crystal  symmetry  functional  binding energy of a hydrogen-like donor [meV]  orbital radius of a hydrogen-like donor [Å]  static permittivity that screens a point charge
HfGe4O10  C2/m  r²SCAN  36.4  14.0  14.1
LiCa2IO6  R-3  r²SCAN  69.6  5.6  20.4
lanthanum indate  R3c  r²SCAN  17.8  17.7  22.7
LiCuSc2Se4  Pm  r²SCAN+rVV10  49.0  9.3  15.8
TlGa3O6  Pna21  r²SCAN  9.8  38.5  19.1
Rb4InHf3SbO12  P3m1  GGA-PBEsol  43.8  10.9  14.6
YBi7O12  P1  r²SCAN  6.2  30.6  38.2
AgZn2AlSe4  I-42m  r²SCAN  24.5  31.9  9.2
Zn4In5Ga3S16  R-3m  r²SCAN  24.0  21.6  13.8
rock-salt zinc oxide  Fm-3m  r²SCAN  5.7  51.2  24.9
Na3Bi2SbSe6  C2/m  r²SCAN+rVV10  2.2  75.7  46.1